First-principles data

When vanadium dioxide(R) is calculated with HSE06 hybrid DFT, the largest spin moment on one atom is 0.890 μB.
We ran DFT-LDA on Pb2MnI6 [P-31m, no. 162] and found that its largest spin moment on one atom is 4.284 μB, its shear modulus (Hill average) is 8.70 GPa, its Young's modulus (Hill average) is 22.84 GPa, its elastic constant C11 is 39.59 GPa, its elastic constant C12 is 15.73 GPa and its elastic constant C13 is 12.64 GPa.
We ran HSE06 hybrid DFT on AgNi2VS4 [P-42m] and found that its largest spin moment on one atom is 0.963 μB.
We ran revM11 on MnZn3Te4 [P-42m] (-1.6% biaxial strain in the (110) plane) and found that its largest spin moment on one atom is 4.525 μB.
When gadolinium pyrosilicate [C2/m, no. 12] (external pressure of 10 GPa) is calculated with GGA-PBEsol, the largest spin moment on one atom is 6.841 μB.
When rhombohedral nickel trifluoride [R-3c, no. 167] is calculated with HSE06 hybrid DFT, the largest spin moment on one atom is 1.119 μB.
When KRuO3 [P21/m, no. 11] is calculated with HSE06 hybrid DFT, the largest spin moment on one atom is 0.515 μB.
When BeMn4Se2Te3 [Cm, no. 8] (same cell size and shape as BeCd4Se2Te3) is calculated with r2SCAN meta-GGA, the largest spin moment on one atom is 4.633 μB.